A neutral Pd vacancy (next to 4 La and 8 Pd) in LaPd6Bi [P4/mmm] (32-atom cell) was studied in DFT (r2SCAN), where its density of states within about 0.4 eV of the Fermi level equals 0.378 states/eV per atom.
Within DFT (PBEsol), copper on the tin site in L12 Pt<sub>3</sub>Sn [Pm-3m, cubic] (1 in 8) is found to have a density of states within about 0.4 eV of the Fermi level of 0.509 states/eV per atom.
Within hybrid DFT (HSE06), neutral interstitial scandium in scandium zirconium sulfide Sc<sub>2</sub>ZrS<sub>3</sub> [P6<sub>3</sub>/mmc, hexagonal] (36-atom cell) is found to have a density of states within about 0.4 eV of the Fermi level of 0.394 states/eV per atom.
Silver on the lithium site in LiIrSn<sub>4</sub> intermetallic [Fmmm, orthorhombic] (1 in 4) was studied in DFT (LDA), where its density of states within about 0.4 eV of the Fermi level equals 0.265 states/eV per atom.